Calculated properties

With rVV10, we obtain for SnZrS2Te2 [P3m1, No. 156] (+0.75% uniaxial strain parallel to [11-20]) a unit-cell parameter a of 3.914 Å, a cell length c of 12.64 Å, a calculated density of 5.217 g cm⁻³, an average nearest-neighbor distance of 2.740 Å, a d_min(Sn–first shell) of 2.676 Å and a longest Sn bond length in the first coordination shell of 2.975 Å.
With GGA-PBEsol, we obtain for vacancy-ordered double perovskite PtRb2Cl6 a unit-cell parameter a of 9.883 Å, a calculated density of 3.982 g cm⁻³ and an average nearest-neighbor distance of 2.582 Å. In experiments on PtRb2Cl6 (Fm-3m), a = 9.88 Å (K2PtCl6 type) and the density is 3.86 g/cm³.
With GGA-PBEsol, we obtain for TeO2 [Fdd2, No. 43] (remark: doubtful) a unit-cell parameter a of 7.669 Å, a unit-cell edge length b of 10.56 Å and an average nearest-neighbor distance of 1.914 Å.
With r²SCAN, we obtain for intermetallic Ta4NiCo [I422, No. 97] (+0.5% uniaxial strain parallel to [001]) a unit-cell parameter a of 6.126 Å, a cell length c of 4.927 Å, a calculated density of 15.11 g cm⁻³, an average nearest-neighbor distance of 2.561 Å, a d_min(Co–first shell) of 2.464 Å and a longest Co bond length in the first coordination shell of 2.610 Å.